{"compound": "SiO2 on the {0001} faces of 4H-SiC", "system": "C atom (bonded to 3 C at 1.52 to 1.56 Å; 0.5 Å from the defect's centre; 5.7 Å into the 4H-SiC from the interface at the Si face (0001) of 4H-SiC) at a Si vacancy (charge +1; spin moment 1 μB; 5.8 Å into the 4H-SiC from the interface at the Si face (0001) of 4H-SiC) in a stack", "method": "HSE06 ΔSCF", "remark": "atoms' shifts narrowly missed their lab check; one small model of the interface; the mean of any spin-split line; atoms move off their sites", "core-level C 1s binding-energy shift (relative to the same atom without the defect) [eV]": 2.42}